Computed values

Formula & Space group & System & Method & Remark & Result \\
\hline
alpha-Al2O3 & R-3c & Pt on Al's site, charge -2, spin 1/2, about C1 symmetry & hybrid DFT (HSE06) & this charge is never the stable one & net spin on all the Al atoms 0.02 electrons; net spin on all the O atoms 0.26 electrons; net spin on all the Pt atoms 0.72 electrons \\
wurtzite AlN & - & Hf substituting for Al complexed with a vacant N site ($\mathrm{Hf_{Al}}$–$\mathrm{Va_{N}}$), q = -1, S = 1/2, approximately C1 symmetry & DD-PBE0 on HSE06 geometries & - & net spin on all the Al atoms 0.43 electrons; net spin on all the Hf atoms 0.33 electrons; net spin on all the N atoms 0.24 electrons \\
zircon-type HfSiO$_{4}$ & - & Al substituting for Si complexed with Ti substituting for Hf ($\mathrm{Al_{Si}}$–$\mathrm{Ti_{Hf}}$), net charge +1, spin quantum number 1, approx. C1 local symmetry & PBEsol on HSE06 geometries & - & net spin on all the Al atoms -0.01 electrons; net spin on all the Hf atoms -0.02 electrons; net spin on all the O atoms 2.06 electrons; net spin on all the Si atoms -0.01 electrons; net spin on all the Ti atoms -0.03 electrons \\